## CoYSr2O6 (space group I4/mmm)
r2SCAN+U results
nearest neighbours (Co–O): 1.78 Å
nearest neighbours (Y–O): 2.16 Å
nearest neighbours (Sr–O): 2.83 Å

## BiSr4P2 (space group I-42d)
r2SCAN+rVV10 results
nearest neighbours (Sr–P): 3.05 Å
nearest neighbours (Sr–Bi): 3.27 Å

## Rb2PaUO6 (space group P4/mmm)
DFT (r2SCAN) results
nearest neighbours (U–O): 2.16 Å
nearest neighbours (Pa–O): 2.18 Å
nearest neighbours (Rb–O): 3.06 Å

## VGe (space group P213)
DFT (r2SCAN) results
nearest neighbours (V–Ge): 2.45 Å

## In2MgLa (space group P4/mmm)
DFT (r2SCAN) results
nearest neighbours (La–In): 3.35 Å
nearest neighbours (Mg–In): 3.35 Å

## RbCuHfSe2S (space group Cmcm)
DFT (r2SCAN) results
nearest neighbours (Cu–S): 2.32 Å
nearest neighbours (Cu–Se): 2.40 Å
nearest neighbours (Hf–S): 2.61 Å
nearest neighbours (Rb–S): 3.39 Å

## Ga3V12Si (space group Pmmm)
DFT (r2SCAN) results
nearest neighbours (V–V): 2.30 Å
nearest neighbours (V–Si): 2.59 Å
nearest neighbours (V–Ga): 2.65 Å

## CuIrMg2 (space group P4/mmm)
DFT (r2SCAN) results
nearest neighbours (Mg–Ir): 2.66 Å
nearest neighbours (Mg–Cu): 2.71 Å

## ZnNi9Ti2 (space group P4/mmm)
DFT (r2SCAN) results
nearest neighbours (Ni–Ni): 2.50 Å
nearest neighbours (Ni–Zn): 2.50 Å
nearest neighbours (Ti–Ni): 2.50 Å

## Mg3Zr2TaN6 (space group C2/m)
DFT (r2SCAN) results
nearest neighbours (Ta–N): 2.14 Å
nearest neighbours (Mg–N): 2.21 Å
nearest neighbours (Zr–N): 2.21 Å

## LaSiAs3 (space group Pbca)
DFT (r2SCAN) results
nearest neighbours (Si–As): 2.30 Å
nearest neighbours (As–As): 2.97 Å
nearest neighbours (La–As): 3.10 Å

## Pu2LiNa3S6 (space group C2/m)
DFT (r2SCAN) results
nearest neighbours (Pu–S): 2.69 Å
nearest neighbours (Li–S): 2.79 Å
nearest neighbours (Na–S): 2.84 Å

## lead(II) formate (space group P212121)
r2SCAN+rVV10 results
nearest neighbours (H–C): 1.10 Å
nearest neighbours (C–O): 1.25 Å
nearest neighbours (Pb–O): 2.51 Å

## YZn12 (space group I4/mmm)
DFT (r2SCAN) results
nearest neighbours (Zn–Zn): 2.55 Å
nearest neighbours (Y–Zn): 3.11 Å

## Bi2CuPdBa2 (space group P-6m2)
r2SCAN+rVV10 results
nearest neighbours (Cu–Bi): 2.70 Å
nearest neighbours (Pd–Bi): 2.70 Å
nearest neighbours (Ba–Pd): 3.61 Å

## Ca2K2CsCl7 (space group I4/mmm)
r2SCAN+rVV10 results
nearest neighbours (Ca–Cl): 2.64 Å
nearest neighbours (K–Cl): 3.01 Å
nearest neighbours (Cs–Cl): 3.76 Å

## PaLa2Na3S6 (space group C2/m)
DFT (r2SCAN) results
nearest neighbours (Pa–S): 2.79 Å
nearest neighbours (La–S): 2.91 Å
nearest neighbours (Na–S): 2.91 Å

## Au7Cu5 (space group C2/m)
DFT (r2SCAN) results
nearest neighbours (Cu–Cu): 2.58 Å
nearest neighbours (Cu–Au): 2.63 Å

## FeMnTaZr (space group F-43m)
DFT (r2SCAN) results
nearest neighbours (Ta–Mn): 2.69 Å
nearest neighbours (Zr–Fe): 2.69 Å
nearest neighbours (Zr–Mn): 2.69 Å

## RbPuAs2O8 (space group P-1)
DFT (r2SCAN) results
nearest neighbours (As–O): 1.63 Å
nearest neighbours (Pu–O): 2.11 Å
nearest neighbours (Rb–O): 3.01 Å

## MnCaLi2Cl8 (space group P-1)
r2SCAN+U+rVV10 results
nearest neighbours (Mn–Cl): 2.27 Å
nearest neighbours (Li–Cl): 2.32 Å
nearest neighbours (Ca–Cl): 2.67 Å

## C11H15N5O3 (space group P-1)
r2SCAN+rVV10 results
nearest neighbours (H–N): 1.02 Å
nearest neighbours (C–H): 1.08 Å
nearest neighbours (C–O): 1.23 Å
nearest neighbours (C–N): 1.33 Å

## Sr5Sb3O (space group I4/mcm)
r2SCAN+rVV10 results
nearest neighbours (Sr–O): 2.36 Å
nearest neighbours (Sr–Sb): 3.34 Å

## Al2SrBa2Ge2 (space group Immm)
DFT (r2SCAN) results
nearest neighbours (Al–Al): 2.53 Å
nearest neighbours (Al–Ge): 2.56 Å
nearest neighbours (Ba–Ge): 3.45 Å
nearest neighbours (Sr–Al): 3.53 Å